Simulation summary

When Co3Pt5 [Pmm2] is calculated with hybrid DFT (HSE06) (remark: doubtful: the cell isn't fully relaxed), the N(E) within ~0.2 eV of E_F is 0.352 states/eV per atom, the spin polarisation of the electronic states near the Fermi level is -18.56 % and the largest local spin magnetic moment μ_spin is 2.398 Bohr magnetons.
We ran DFT (PBEsol) on LaSi4C4 [P-6m2] and found that its N(E) within ~0.2 eV of E_F is 0.361 states/eV per atom.
When InNbCN [P-6m2] is calculated with DFT (r2SCAN), the N(E) within ~0.2 eV of E_F is 0.524 states/eV per atom.
We ran MVS on Mg2Sc2Ti [I4/mmm] (+1.5% shear strain between [001] and [110]) and found that its N(E) within ~0.2 eV of E_F is 0.599 states/eV per atom.
We ran DFT (PBEsol) on Ca2PbBiO6 [R3] (-1.5% biaxial strain in the (10-10) plane, other dimensions held) and found that its N(E) within ~0.2 eV of E_F is 0.213 states/eV per atom, its energy difference ΔE with respect to the unstrained lattice is 5.903 meV/atom and its mean in-plane stress (negative in compression) is -4.037 GPa.
When 2H-TaS2 is calculated with mBEEF, the N(E) within ~0.2 eV of E_F is 0.777 states/eV per atom.
We ran LDA+SOC on Zr2TiGe [Cmcm] and found that its N(E) within ~0.2 eV of E_F is 0.882 states/eV per atom.
When BaCdPt [P4/nmm] (-1.2% biaxial strain in the (001) plane) is calculated with AM05, the N(E) within ~0.2 eV of E_F is 0.347 states/eV per atom.